Computed values

Calculations on an adsorbed Si atom on the mixed Si/W termination of C11b WSi$_{2}$(110) (bulk-truncated surface) with RPBE (remark: the same calculation in r2SCAN missed its lab check on pure metals' adatoms; this ideal face wouldn't be stable in equilibrium) yield an energy barrier to migration parallel to [-110] of 0.58 eV and a migration energy E$_{m}$ for motion across [-110] of 0.58 eV.
With DD-PBE0, we obtain for diffusion of the O vacancy along the (120) twin boundary in monoclinic HfO2 (charge +2) (remark: the same calculation in r2SCAN missed its lab check; no finite-size charge correction) a [001] migration barrier of 0.84 eV, an in-plane diffusion barrier ⊥ [001] of 1.15 eV and a minimum migration barrier over directions, relative to the bulk value of 0.01 eV.